Computed values

At the PBE0@PBE level, ordered Sn0.125Si0.375Ge0.5 (space group Pmm2) shows a calculated widest DOS gap near the Fermi level E_F of 1.400 eV and a calculated energy separation between the highest filled and lowest empty states of 1.400 eV. At the r2SCAN0 level, a neutral Al vacancy in AlGaN2 (space group P-4m2) (32-atom cell) (remark: doubtful: the cell, or its vacuum, may be too small for this result) shows a calculated widest DOS gap near the Fermi level E_F of 2.232 eV, a calculated energy separation between the highest filled and lowest empty states of 2.232 eV, a total spin magnetic moment of the cell of 1 μ_B and a largest single-site spin moment (m_max) of 0.378 μ_B.